InFeIr2 [Pm-3m] / GGA-PBEsol / net moment 1.0 μB per atom
Co1 Fe2 Ge8 Ni1 [Immm], +1.6% (010) biaxial strain, out-of-plane dimension fixed / GGA-PBEsol / net moment 0.1 μB per atom
Fe1 Mn2 Ni1 [P2/m], at the lattice parameters of FePd$_{2}$Ni / SCAN+rVV10 / net moment 2.8 μB per atom
Fe1 In1 Rh2 [P4/mmm], spin-parallel state / MS0 / net moment 1.1 μB per atom